Simulation summary

According to r²SCAN, the Sb$_8$Te$_9$(10-11) surface (R-3m, rhombohedral) (remark: perhaps lowered by a distortion) has a surface energy of 0.27 J/m². At the r²SCAN level, the AsPO$_5$(001) surface (P2$_1$2$_1$2$_1$, orthorhombic) shows a surface energy of 0.82 J/m². At the r²SCAN level, the LiSrIn$_4$(150) surface (Cmcm, orthorhombic) shows a surface energy of 0.56 J/m². At the r²SCAN level, the (101) surface of BaPd2Bi (Pnma) shows a surface energy of 0.54 J/m². According to r²SCAN, the Nb$_8$In(100) surface (I4/mmm, tetragonal) has a surface energy of 2.20 J/m². According to r2SCAN+rVV10, the Sr$_2$SiS$_4$(010) surface (P2$_1$, monoclinic) has a surface energy of 0.52 J/m². According to r²SCAN, the (20-1) surface of Cu2ZnSiTe2S2 (C2) has a surface energy of 0.49 J/m². At the r²SCAN level, the Hf$_2$ZrN(10-16) surface (P6$_3$/mmc, hexagonal) shows a surface energy of 2.01 J/m². At the r²SCAN level, the Zr$_2$FeNi$_6$(010) surface (C2/m, monoclinic) shows a surface energy of 2.41 J/m². At the r²SCAN level, the Cu$_2$SiTe$_3$(13-3) surface (Cc, monoclinic) (remark: may be polar) shows a surface energy of 0.36 J/m². According to r2SCAN+rVV10, the X2-Sc$_2$SiO$_5$(10-1) surface has a surface energy of 1.19 J/m². According to r²SCAN, the ZrNiIr(112) surface (Imma, orthorhombic) (spin polarisation off) has a surface energy of 2.24 J/m².